[GGA-PBEsol] tetragonal scheelite BiVO4 (space group I41/a), +1% biaxial strain in the (001) plane: lowest optical phonon at the zone centre (negative if imaginary) = 63.67 cm⁻¹, mean electronic relative permittivity = 7.203, long-wavelength refractive index (mean over directions) = 2.684, birefringence (extraordinary less ordinary index) = -0.215 [experimental value: unstrained BiVO4 (phase not stated): refractive index = 2.45 (single crystal, at 670 nm, mean refractive index)]